DFT results

Formula  System  Theory  Remark  log10 of the stability constant at 25 °C
[Ag(H<sub>2</sub>O)<sub>5</sub>]⁺(aq) + S<sub>2</sub>O<sub>3</sub>²⁻(aq) ⇌ [Ag(S<sub>2</sub>O<sub>3</sub>)(H<sub>2</sub>O)]⁻(aq) + 4 H<sub>2</sub>O  ligand, in any protonation state: thiosulfate  LC-ωPBE-D3(BJ)/SMD//B3LYP-D4 with no outer waters  the same calculation in ωB97M-V/SMD missed its lab check; the method's mean absolute error on like measurements is 8.8 log units; a structure keeps a stray imaginary mode  18.5